## amorphous InGaZnO4 of low density (5.24 g/cm³), O atom (bonded to 2 In and 1 Zn; 3.64 Å from the defect) at interstitial H (charge +1; as a hydroxyl; nearest metals Ga at 2.3 Å, Zn at 2.5 Å, In at 2.6 Å, Ga at 2.8 Å and Zn at 3.4 Å)
LAK on r2SCAN geometries results
remark: such values missed their lab check; a learned potential made the glass; includes a lasting rearrangement of the glass
¹⁷O quadrupolar coupling constant C_Q: 3.82 MHz

## a-InGaZnO (In:Ga:Zn = 2:2:1), O atom (bonded to 2 In and 1 Ga at 1.87 to 2.09 Å), quenched sample no. 6, free of defects
HSE06 on r2SCAN geometries results
remark: such values missed their lab check; a learned potential made the glass
¹⁷O quadrupolar coupling constant C_Q: 4.04 MHz

## a-InGaZnO (In:Ga:Zn = 1:3:2), O atom (bonded to 1 In and 2 Ga at 1.85 to 2.14 Å) (the lower in coupling of 2 such), quenched sample no. 7, free of defects
LAK on r2SCAN geometries results
remark: such values missed their lab check; a learned potential made the glass
¹⁷O quadrupolar coupling constant C_Q: 3.22 MHz

## amorphous In-Zn oxide (In:Zn = 1:1), O atom (neighbours In at 2.05 Å (which has 5 O), In at 2.09 Å (5 O), In at 2.17 Å (6 O); 2.53 Å from the defect) at an O vacancy holding one H (charge +1; as H on metal; the missing O was bonded to 4 In; nearest metals In at 2.1 Å, In at 2.2 Å, In at 2.2 Å, In at 2.4 Å and Zn at 3.5 Å)
r²SCAN results
remark: such values missed their lab check; a learned potential made the glass
¹⁷O quadrupolar coupling constant C_Q: -3.52 MHz
EFG tensor asymmetry: 0.54